Simulation summary

Within HSEsol, BiSCl (bismuth sulfide chloride) (P3m1) is found to have a computed bandgap energy of 2.2 eV. Experiment gives BiSCl (SbSI type, Pnma) a band gap of 1.89 eV. Within MACE-MPA-0 (machine-learned potential), Au$_5$Ag (P4/mmm) (on the lattice of Au5Cu) is found to have a lowest zone-centre optic mode frequency (negative when imaginary) of 45.70 cm-1. Nb$_5$Ge (P2/m) was studied in LDA, where its N(E) within ~0.4 eV of E$_F$ equals 0.863 states/eV per atom. W$_2$AlGaS$_8$ (Cm) was studied in vdW-DF3-opt2, where its enthalpy of formation equals -0.7 eV per atom. Ta$_2$MoVC$_4$ (Pmm2) was studied in WC, where its computed bandgap energy equals 0.0 eV. InAlSb$_2$ (Pmm2) was studied in r²SCAN, where its Hill shear modulus equals 27.11 GPa, its isotropic Young's modulus in the Voigt–Reuss–Hill (VRH) scheme equals 68.85 GPa, its Poisson's ratio (Voigt–Reuss–Hill average) equals 0.270, its empirical Vickers hardness estimate equals 4.093 GPa and its longitudinal acoustic velocity (polycrystalline average) equals 4.163 km s⁻¹. SrEuPt$_2$Ge$_6$ (Amm2) was studied in MS-PBEl, where its total magnetic moment per atom equals 0.7 Bohr magnetons per atom. Within MACE-MPA-0 (machine-learned potential), BaCa2Al (P4/mmm) is found to have a bulk modulus B$_0$ of 19 GPa.